Simulation summary

Calculations on popovite (Cu5O10As2) with harmonic phonons (r²SCAN+U, with PBEsol+U's Born charges) yield a lowest optical phonon frequency at Γ from r2SCAN+U (negative if imaginary) of 73 cm^-1, a max. phonon frequency at q = 0 (r2SCAN+U, without NAC) of 907 cm^-1, a lowest vibrational frequency among modes that double the unit cell (r2SCAN with Hubbard U, negative for an unstable mode) of 26 cm^-1, a largest imaginary phonon frequency (r2SCAN+U, reported as negative, 0 if none) of 0 cm^-1, an upper limit of the r²SCAN+U phonon spectrum of 938 cm^-1 and an average phonon frequency (r2SCAN+U) of 371 cm^-1.
Calculations on natisite-type VLi2SiO5 with harmonic phonons (r²SCAN+U, with PBEsol+U's Born charges) yield a lowest optical phonon frequency at Γ from r2SCAN+U (negative if imaginary) of 104 cm^-1, a max. phonon frequency at q = 0 (r2SCAN+U, without NAC) of 1004 cm^-1, a lowest vibrational frequency among modes that double the unit cell (r2SCAN with Hubbard U, negative for an unstable mode) of 37 cm^-1, a largest imaginary phonon frequency (r2SCAN+U, reported as negative, 0 if none) of 0 cm^-1, an upper limit of the r²SCAN+U phonon spectrum of 1064 cm^-1 and an average phonon frequency (r2SCAN+U) of 451 cm^-1.
With harmonic phonons (r²SCAN+U, with PBEsol+U's Born charges), we obtain for NiCu2SiO5 [C2/m] a lowest optical phonon frequency at Γ from r2SCAN+U (negative if imaginary) of 114 cm^-1, an average phonon frequency (r2SCAN+U) of 409 cm^-1, an E_ZPE (r²SCAN+U) of 76.0 meV/atom, an upper limit of the r²SCAN+U phonon spectrum of 1021 cm^-1, a 1D u_rms(Cu) at 0 K (r2SCAN+U) of 0.0414 Å and a r2SCAN+U mean force constant of Cu of 227.3 N/m.
With harmonic phonons (r²SCAN+U, with PBEsol+U's Born charges), we obtain for SnAgF6 [P-1] a lowest optical phonon frequency at Γ from r2SCAN+U (negative if imaginary) of 95 cm^-1, a max. phonon frequency at q = 0 (r2SCAN+U, without NAC) of 600 cm^-1, a lowest vibrational frequency among modes that double the unit cell (r2SCAN with Hubbard U, negative for an unstable mode) of 29 cm^-1, a largest imaginary phonon frequency (r2SCAN+U, reported as negative, 0 if none) of 0 cm^-1, an upper limit of the r²SCAN+U phonon spectrum of 645 cm^-1 and an average phonon frequency (r2SCAN+U) of 262 cm^-1.